DFT results

reaction O2* → 2 O* on Rh(211) precovered with 1.7 MeCp per nm², 1.78 nm² surface supercell by rev-vdW-DF2 (remark: this method missed its lab check on clean surfaces' barriers; the layer has a lower arrangement that the search missed; counts from the reactant's rearranged layer; the top may be too high, as its layer is in a higher form than the reactant's; the clean surface's value is doubtful; the clean surface's cell may differ in width) → energy of the transition state less that on the clean surface, both relative to the gas -0.21 eV
amorphous oxide of Ga and Zn in the atomic ratio 1:1, Ga atom (bonded to 4 O; 3.98 Å from the defect) at interstitial H (charge -1; as H on metal; nearest metals Ga at 1.5 Å, Zn at 2.1 Å, Ga at 2.7 Å, Zn at 2.9 Å and Ga at 3.1 Å) by r2SCAN (remark: not checked against measurements; a learned potential made the glass; usually not the lowest form at this charge; without the cell's charged background, about 0.2 eV higher per unit of positive charge; with the core hole its sign may differ) → initial-state Ga 1s binding-energy shift (relative to its element's mean in the defect-free film) 0.13 eV, initial-state Ga 1s binding-energy shift (relative to the same atom without the defect) -0.26 eV
in-plane diffusion of P in the Σ = 7 (321)[-111] symmetric tilt grain boundary of Ir (fcc) by RPBE (remark: the same calculation in r2SCAN missed its lab check) → energy of the substitutional P above the most stable state of P there 0.00 eV, energy of the pair of substitutional P and a vacancy on Ir sites above the most stable state of P there 0.85 eV, energy of the P interstitial or interstitialcy above the most stable state of P there 0.05 eV
C (space group Fd-3m), B on C's site next to interstitial C, charge 0, spin 1/2, about Cs symmetry by HSE06 → net spin on all the B atoms 0.01 electrons, net spin on all the C atoms 0.99 electrons
flat-held layered hexagonal AlN containing As substituents on 4.17% of anion sites, Al48N46As2 supercell, cell shape and volume relaxed to zero stress by r2SCAN+rVV10 → effective coordination number of Al 4.6, mean bond length of Al 1.958 Å, effective coordination number of N 4.7, mean bond length of N 1.954 Å, effective coordination number of As 4.8, mean bond length of As 2.332 Å
amorphous In-Ga oxide (In:Ga = 1:5), Ga atom (bonded to 4 O; 3.87 Å from the defect) (the lower in coupling of 2 such) at an O vacancy (charge +2; the missing O was bonded to 3 Ga; nearest metals Ga at 1.8 Å, Ga at 1.9 Å, Ga at 3.3 Å, Ga at 3.5 Å and Ga at 3.6 Å) by LAK on r2SCAN geometries (remark: such values missed their lab check; a learned potential made the glass; includes a lasting rearrangement of the glass) → quadrupole coupling C_Q of ⁷¹Ga -24.0 MHz
amorphous Ga2O3, Ga atom (bonded to 4 O; 3.46 Å from the defect) at an O vacancy holding two H (charge +2; as one H on metal and a hydroxyl; the missing O was bonded to 3 Ga; nearest metals Ga at 1.9 Å, Ga at 2.3 Å, Ga at 2.5 Å, Ga at 2.7 Å and Ga at 2.9 Å) by r2SCAN (remark: not checked against measurements; a learned potential made the glass; without the cell's charged background, about 0.2 eV higher per unit of positive charge; with the core hole its sign may differ) → initial-state Ga 1s binding-energy shift (relative to its element's mean in the defect-free film) 0.22 eV, initial-state Ga 1s binding-energy shift (relative to the same atom without the defect) 0.11 eV
AlN, Zn incorporated on the Al sublattice neighboring a N vacancy defect, charge +1, spin 1/2, about Cs symmetry, nucleus: Al with 3 N at 1.84 to 1.85 Å, with the most spin, mean of 2 alike by r2SCAN on HSE06 geometries → quadrupole coupling eQVzz/h of ²⁷Al 21.2 MHz, net spin on the atom (in its Voronoi cell) 0.214 electrons
the transition state of the gas-phase ligand exchange Hf(N(CH3)2)4 + Si2H6 → HfH(N(CH3)2)3 + CH3N(CH3)SiH2SiH3, singlet path by ωB97X-D3(BJ) → magnitude of the imaginary frequency 57 cm-1, Hf-Si distance (additional bond between the two reactants) 2.87 Å, Hf-Si Mayer bond order (additional bond between the two reactants) 0.25, Hf-H distance (additional bond between the two reactants) 2.60 Å, Hf-H Mayer bond order (additional bond between the two reactants) 0.13, total Hirshfeld charge on the first reactant's atoms 0.14 e
fluorinated alpha-Al2O3(0001), 10.2 F/nm², ligand transfer F* + SiHCl(CH3)2 → Cl* + SiHF(CH3)2, which hands Cl to a top Al atom (originally bonded to 2 O and 2 F), surface unit cell of 1.37 nm² by r2SCAN+rVV10 (remark: not checked against measurements; the starting site has a lower form) → energy of the most strongly bound state found (relative to the separated reactants) -1.31 eV, reaction energy (from the most strongly bound state found to the separated products) 1.12 eV
cubic Y2O3 (space group Ia-3), Zr on Y's site next to interstitial H, charge 0, on the Y site with 6 O at 2.28 Å by r2SCAN → Bader charge of O (one atom 0.9 Å from the defect's centre) -1.42 e, Bader charge of Y (one atom 2.0 Å from the defect's centre) 2.19 e, Bader charge of O (one atom 2.4 Å from the defect's centre) -1.44 e, Bader charge of Y (one atom 2.5 Å from the defect's centre) 2.20 e, Bader charge of O (mean over 3 atoms 2.8 Å from the defect's centre) -1.45 e, Bader charge of O (one atom 3.3 Å from the defect's centre) -1.44 e
low quartz (SiO2), C incorporated on the Si sublattice neighboring the F interstitial, total magnetic moment 1 μB for q = -2 and 0 μB for q = -3 by r2SCAN (remark: it has rearranged away from the named sites; the pair isn't bound at some charges; an unsure charge correction; one vibration describes it poorly; such values missed their lab check) → Huang Rhys factor (charge -2, from the geometry of charge -3) 74, effective phonon energy (charge -2, along the -2/-3 configuration coordinate) 37 meV, effective phonon energy (charge -3, along the -2/-3 configuration coordinate) 41 meV
a-In–Ga–Zn–O with cation ratio In:Ga:Zn = 1:1:2, Ga atom (bonded to 4 O; 3.17 Å from the defect) at an O vacancy with one H 3.1 Å away (charge -1; as H on metal; the missing O was bonded to 2 Ga and 1 Zn; the metals nearest to the vacant site are In at 1.8 Å, Zn at 2.1 Å, Ga at 2.7 Å, In at 3.0 Å and Ga at 3.1 Å) by LAK on r2SCAN geometries (remark: such values missed their lab check; a learned potential made the glass; it may ionize in a larger cell; metals trap two of the electrons, and in HSE06 such forms are almost never as stable as charge +1) → quadrupole coupling C_Q of ⁷¹Ga -12.3 MHz
single Zn atom on suspended single-layer 1T-PtS2 with one V_S in the top face, as adsorbed, bottom-side approach by r2SCAN+rVV10 → Bader charge of Zn 0.91 e, Hirshfeld moment of Zn 0.00 μB, net spin moment 0.0 μB, shortest Zn-S distance 2.21 Å, shortest Zn-Pt distance 2.45 Å
rutile SnO2 (space group P42/mnm, no. 136), Mo incorporated on the Sn sublattice, most favourable atomic arrangement for each defect charge by HSE06 (remark: not checked against measurements) → relaxation volume (charge +1, Fermi level at the valence band top) -4.5 Å³, relaxation volume (charge +1, Fermi level at the conduction band bottom) 4.3 Å³
amorphous In-Zn oxide (In:Zn = 1:2), O atom (neighbours Zn at 1.99 Å (which has 4 O), Zn at 2.09 Å (4 O), In at 2.10 Å (5 O), In at 2.25 Å (6 O); 1.68 Å from the defect) at an O vacancy (charge +2; the missing O was bonded to 2 In and 2 Zn; nearest metals Zn at 1.9 Å, In at 1.9 Å, Zn at 2.0 Å, In at 2.5 Å and Zn at 3.0 Å) by r2SCAN (remark: not checked against measurements; a learned potential made the glass; without the cell's charged background, about 0.2 eV higher per unit of positive charge; with the core hole its sign may differ) → initial-state O 1s binding-energy shift (relative to its element's mean in the defect-free film) 0.61 eV, initial-state O 1s binding-energy shift (relative to the same atom without the defect) 0.70 eV
aqueous oxidation of the Si-Si bond of SiF3-SiF3 (a cluster model of silicon) by peracetic acid, 3 extra explicit H2O, [etchant] = 1 M, multistep oxidation pathway by ωB97M-V/SMD//B3LYP-D4 (remark: this method missed its lab check) → Gibbs energy barrier at 25 °C (largest rise from the reactants or any minimum reached first, even off the path) 17.7 kJ/mol, log10 of the Eyring rate per bond in s⁻¹ (25 °C, 1 mol/L of etchant) 9.7
AlI adsorbed on Al-terminated D023-ZrAl3(110) by r2SCAN+rVV10//rev-vdW-DF2 (remark: the same calculation in rev-vdW-DF2 missed its lab check) → adsorption energy (negative if bound) -2.48 eV, formation energy (against Al(s), HI(g) and H2(g)) -1.62 eV
α-In2Se3-type In2S3 bilayer with the fourfold sides facing outward, sliding AbBcA BaCcB → AbBcA CbAaC, out-of-plane pressure of 1 GPa, stacking labeled bottom to top, anions in uppercase by HSE06-D3(BJ) on r2SCAN+rVV10 geometries (remark: not checked against measurements; a layer's own planes slip at some shifts, so it may keep its form only by symmetry) → change in the electrostatic potential step (vacuum above minus below) 17.8 mV, switchable 2D polarization (half the magnitude of the change in the vertical dipole per area) 0.079 pC/m
Si(111), with one OH on each top Si atom, one impact of a neutral 25 eV Ar atom, incident along the normal, aimed at a point 0.1 Å from the highest Si atom, on a line that passes 0.70 Å from H 2.1 Å above the top and 0.18 Å from O 1.7 Å above the top, slab at 0 K, depths below the host's highest atom, negative above it by r2SCAN molecular dynamics (remark: one trajectory, not a mean) → gain in potential energy (at 1.2 fs) -0.01 eV, gain in potential energy (at 7.1 fs) 0.15 eV, gain in potential energy (at 13 fs) 1.93 eV, gain in potential energy (at 20.3 fs) 9.92 eV, gain in potential energy (at 21.4 fs) 11.01 eV, gain in potential energy (at 44.6 fs) 6.70 eV
pristine Ga-O bond near the interface of non-crystalline SiO2 on β-Ga2O3(-201), 0.0 Å into the β-Ga2O3 from interface 1, total charge 0, reaction: Ga-O + NH3 → Ga-NH2 + H-O by HISS (remark: one path at one site in one model; an end point may not be fully relaxed; more than one step, with one saddle converged; not checked against measurements) → energy of the transition state relative to the neutral site alone and NH3 in the gas 0.91 eV
pyridine adsorbed on GaN(0001), with H on three in four of the top Ga atoms, coverage 0.95 per nm², reacted: C5H7N (with H2 from the surface, on Ga) by RPBE-D3//r2SCAN+rVV10 (remark: not checked against measurements; the slab has an unscreened polarization field; other products may be lower) → reactive adsorption energy from the gas (negative if exothermic) -1.43 eV
Mo(CH2CHCH2)4* → Mo(CH2CHCH2)3* + CH2CHCH2* on NH-precovered Mo(110) (9.1 NH/nm²), 1.75 nm² surface supercell by rev-vdW-DF2 (remark: this method missed its lab check on clean surfaces' barriers; the layer rearranges into a higher form than its reference, and a lower one may exist; the layer has a lower arrangement that the search missed) → activation barrier from the adsorbed reactant 0.63 eV
Si2N2O (space group Cmc21, no. 36), Fe incorporated on the Si sublattice, total magnetic moment 4 μB for q = 0 and 5 μB for q = -1 by HISS (remark: such values missed their lab check) → relaxation energy (charge 0, from the geometry of charge -1) 0.88 eV, Huang Rhys factor (charge 0, from the geometry of charge -1) 11, effective phonon energy (charge 0, along the 0/-1 configuration coordinate) 66 meV, relaxation energy (charge -1, from the geometry of charge 0) 1.00 eV, Huang Rhys factor (charge -1, from the geometry of charge 0) 12, effective phonon energy (charge -1, along the 0/-1 configuration coordinate) 75 meV
a-In–Ga–Zn–O with cation ratio In:Ga:Zn = 1:4:1, O atom (bonded to 1 In and 2 Ga; 3.07 Å from the defect) at interstitial H (charge -1; as H on metal; nearest metals In at 1.8 Å, In at 3.0 Å, Ga at 3.1 Å, Ga at 3.2 Å and Ga at 3.2 Å) by r2SCAN (remark: not checked against measurements; a learned potential made the glass; usually not the lowest form at this charge; includes a lasting rearrangement of the glass; without the cell's charged background, about 0.2 eV higher per unit of positive charge; with the core hole its sign may differ) → initial-state O 1s binding-energy shift (relative to its element's mean in the defect-free film) 0.09 eV, initial-state O 1s binding-energy shift (relative to the same atom without the defect) -0.06 eV
amorphous Ga-Zn oxide (Ga:Zn = 5:1), O atom (bonded to 3 Ga; 3.67 Å from the defect) at interstitial H (charge -1; as H on metal; nearest metals Zn at 1.6 Å, Ga at 1.8 Å, Ga at 2.7 Å, Ga at 2.8 Å and Ga at 2.8 Å) by r2SCAN (remark: not checked against measurements; a learned potential made the glass; usually not the lowest form at this charge; without the cell's charged background, about 0.2 eV higher per unit of positive charge; with the core hole its sign may differ) → initial-state O 1s binding-energy shift (relative to its element's mean in the defect-free film) 0.95 eV, initial-state O 1s binding-energy shift (relative to the same atom without the defect) -0.14 eV
gas-phase oxygen transfer NbCp(CO)3 + N2O → NbOCp(CO)3 + N2 by ωB97X-D3(BJ) → activation entropy at 298 K and 1 bar (from separated reactants, singlet path) -148.7 J/(mol K), zero-point contribution to the activation enthalpy (from separated reactants, singlet path) -5.7 kJ/mol
4H-SiC (space group P63mc), interstitial C next to interstitial H, net spin 1 μB at charge 0 and 0 μB at charge -1, in a metastable form at charge -1 by DD-r2SCAN → mass-weighted displacement ΔQ between the charge states (0/-1) 0.60 amu^½ Å, largest displacement of an atom between the charge states (0/-1) 0.05 Å
rhodium interstitial in amorphous As2Se3, Fermi level at the middle of the band gap by r2SCAN+rVV10 on r2SCAN geometries (remark: the same calculation in r2SCAN missed its lab check; a learned potential made the glass; no lower charge was tried; the guest binds to a flaw of the glass in some cells) → most stable charge state -1 e
ZrF4 (amorphous), reaction Zr* + 4 F* + HBr(g) → Zr vacancy + ZrF3Br(g) + HF(g) at a top Zr atom (originally bonded to 6 F), surface unit cell of 1.39 nm² by HSE06-D3(BJ)//r2SCAN+rVV10 (remark: r2SCAN+rVV10 missed its lab check on which materials etch; one site of one small amorphous model) → overall reaction energy per atom removed 2.85 eV
ZrSi2 (space group Cmcm, no. 63), vacancy-mediated Zn diffusion, on Si's site, paired with a Si vacancy, axes c < a < b by r2SCAN → Bader charge of Zn (in the lowest state) -0.18 e, magnetic moment of Zn (in the lowest state) 0 μB, relaxation volume (in the lowest state) -4.0 Å³, shortest Zn-Si distance (in the lowest state) 2.58 Å, shortest Zn-Zr distance (in the lowest state) 2.87 Å
AlAs, P interstitial, charge -1, defect conc. 1E20 cm-3, w/o free-carrier scattering by HSE06 (partly with r2SCAN force constants) + T-matrix and Boltzmann transport (remark: the same calculation in r2SCAN missed its lab check on dopants that give free carriers; the defect's scattering is probably a little low; from a small supercell, whose images affect the defect strongly) → lattice thermal conductivity at 300 K (with only the defect's force-constant change, as if it had no mass) 30.1 W/(m K)